Computed values

Calculations on GaTh₂N₂ (112) (No. 129) with DFT-LDA yield a WF of 2.45 eV. Calculations on Ag₅Bi₄Se₄S₅ (310) (No. 139) with r²SCAN+rVV10 yield a WF of 4.53 eV. With r2SCAN meta-GGA, we obtain for TaPd₂ (110) (No. 71) a WF of 4.78 eV. With r2SCAN meta-GGA, we obtain for the (001) surface of Fe2CoB3 (P-1) a WF of 5.20 eV. Calculations on Sc₅Rh₂ (311) (No. 15) with r2SCAN meta-GGA yield a WF of 2.99 eV. With r2SCAN meta-GGA, we obtain for Zr₃H₅ (001) (No. 12) (a different cut) a WF of 3.91 eV. With r2SCAN meta-GGA, we obtain for Nb₆PdAu (312) (No. 200) a WF of 3.91 eV. Calculations on TmRu (221) (No. 221) with r2SCAN meta-GGA yield a WF of 3.72 eV.